Calculations on Mo₃B (space group Cmcm) with DFT-r2SCAN yield an imaginary part of the dielectric constant due to interband transitions at 0.5 eV of 92, an imaginary part of the dielectric constant due to interband transitions at 0.75 eV of 65, an imaginary part of the dielectric constant due to interband transitions at 1 eV of 47, an imaginary part of the dielectric constant due to interband transitions at 1.25 eV of 41, an imaginary part of the dielectric constant due to interband transitions at 1.5 eV of 36 and an imaginary part of the dielectric constant due to interband transitions at 2 eV of 33.